We ran GGA-PBEsol on an In-for-Sn substitution (InSn) in Sn3SiGe5C9 in P31m (on 1 of 6 sublattice sites) and found that its lattice constant a is 5.755 Å, its lattice constant c is 8.216 Å, its mean distance from the doped site to its 4 nearest neighbours is 2.156 Å and its change in volume per atom is 0.023 %.
We ran r²SCAN on FeTeS(010) in Pmn2_1 (9.7 Å thick film) (remark: doubtful) and found that its work function is 5.11 eV.
We ran r2SCAN+SOC on Ag (elemental silver) in Fm-3m and found that its density of states within about 0.2 eV of the Fermi level is 0.263 states/eV per atom and its mean Fermi velocity is 14.71 10⁵ m/s.
We ran PET-MAD-S 1.6 (machine-learned potential) on Ge4SnSiN8 in I-4 and found that its volume is 11.6 Å³/atom.
We ran optB88-vdW on a neutral Mo antisite on the Se site (MoSe) (site 2 of 4) in Mo3TaS4Se4 in P3m1 (36-atom host supercell) and found that its density of states within about 0.4 eV of the Fermi level is 0.313 states/eV per atom.
We ran LDA on Sc9B3In2Sn in P-3m1 (remark: doubtful) and found that its density of states within about 0.4 eV of the Fermi level is 0.668 states/eV per atom.
When AlGaSb2(100) in P-4m2 (15.2 Å thick film) is calculated with PET-OMAD-S+D3(BJ) (machine-learned potential), the surface energy is 0.83 J/m2.
When a 2D sheet of β-gallium(II) selenide in P6_3/mmc (2L) is calculated with PBE+D3(BJ), the hole mass (harmonic mean over directions) is 2.073 m_e.